DFT results

bare Ru(0001), TaCl5 adsorbed on a full inhibitor layer of butanethiol (bound by BuSH → C4H9S* + ½ H2; 5.7 per nm²), 1.57 nm² cell by rev-vdW-DF2//r2SCAN+rVV10 (remark: not checked against measurements) -> molecular ΔE_ads (negative for binding) -0.59 eV
amorphous SiO₂ with 4.1 OH/nm², triisobutylaluminium adsorbed on a full inhibitor layer of (dimethylamino)trimethylsilane (bound by SiMe3(NMe2) + H* → SiC3H9* + C2H7N; 2.8 per nm²), cell footprint 1.45 nm² by optB88-vdW//r2SCAN+rVV10 (remark: not checked against measurements; one patch of a glass that a learned potential made; the slab has a lower form) -> molecular ΔE_ads (negative for binding) -1.01 eV